Calculations on the reaction Ru(EtCp)2 → Ru(EtCp)* + EtCp* (Ru(EtCp)2 = bis(ethylcyclopentadienyl)ruthenium) on unpassivated a-HfO2 slab without adsorbates (in-plane cell area 1.19 nm²) with ωB97M-V//r2SCAN+rVV10 (remark: not checked against measurements; one patch of a glass that a learned potential made) yield a reaction energy to the adsorbed products relative to the separated reactants (annealed surface) of -0.82 eV.